Computed values

Crystal  Method  Volume added by the dopant [Å³]  Energy left once the dopant is taken out [eV]  Volume change left once the dopant is taken out, in size [Å³]
In-for-Si substitution at plane 3, site 1 (4-fold coordinated by Si) in a-Ti0.50Si0.50-on-Si contact sample 7  DFT (r2SCAN)  7.93  0.00055  0.13
substitutional Ga on Si site 1 of plane 3, with 4 Si nearest neighbors, in wide sample 6 of an amorphous Ti0.50Si0.50 contact to Si  DFT (r2SCAN)  1.70  -8e-05  0.048